{"compound": "Pb3Sn2SeTe4", "space_group": "I4/mmm, #139", "system": "(110) surface, slab thickness = 12.6 Å", "method": "MACE-MPA-0 (machine-learned potential)", "surface energy [J/m²]": 0.12}
{"compound": "RuPtNi2Al4", "space_group": "P4mm", "system": "(110) surface, 10.6 Å film", "method": "SevenNet-l3i5 (machine-learned potential)", "surface energy [J/m²]": 1.56}